{"formula": "ice VIII (H2O)", "measured": "a = 4.8, c = 6.99 Å (ice VIII, 110 K, metastable at atmospheric pressure)", "xc": "PBE+D3(BJ)", "remark": "doubtful", "length of lattice vector a [angstrom]": 4.699, "cell parameter along the c axis [angstrom]": 6.770}